| Compound | Space group | Case | Theory | Remark | Result |
|---|---|---|---|---|---|
| Mg2ZnS3 | Cc | - | r2SCAN | signs depend on the cell's orientation | piezoelectric strain coefficient (d11) 3.0 pC/N; piezoelectric strain coefficient (d12) -3.2 pC/N; piezoelectric strain coefficient (d13) 0.2 pC/N; piezoelectric strain coefficient (d15) 3.9 pC/N; piezoelectric strain coefficient (d24) 3.6 pC/N; piezoelectric strain coefficient (d26) -6.0 pC/N |
| Ca3Ga2Ge4O14 | C2 | holes in the valence band | r2SCAN + SOC | The holes are so heavy that they may hop rather than move in bands, which the calculation assumes | Seebeck coefficient at 600 K (doping 1e+18 per cm³) 777 μV/K; Seebeck coefficient at 600 K (doping 1e+19 per cm³) 578 μV/K; Seebeck coefficient at 600 K (doping 1e+20 per cm³) 380 μV/K; Seebeck coefficient at 600 K (doping 1e+21 per cm³) 176 μV/K |